First-principles data

TiCl4/c-TaN(100), clean surface, distorted, molecular adsorption, coverage 0.65 nm⁻² / r2SCAN+rVV10 (remark: the thin slab distorts; the surface is metastable, as it has a lower form) / closest bonding distance of adsorbate Ti to surface Ta 2.79 Å / closest bonding distance of adsorbate Cl to surface Ta 2.47 Å / closest bonding distance of adsorbate Ti to surface N 2.03 Å / largest change in Ti-Cl bond length on adsorption 0.297 Å